DFT results

Task: estimate the hybrid DFT (HSE06) result for Nb substituting for Zn in ordered Mg0.125Zn0.875Se (F-43m) (an ordered alloy, on the 4b site with 4 Se neighbours at a mean 2.47 Å).
Answer: shortest Nb–Se bond length, q = +3 2.41 Å, Nb displacement from the ideal lattice site, charge state +3 0.04 Å, shortest Nb–Se bond length, q = +2 2.49 Å, Nb displacement from the ideal lattice site, charge state +2 0.04 Å, shortest Nb–Se bond length, q = +1 2.55 Å and Nb displacement from the ideal lattice site, charge state +1 0.03 Å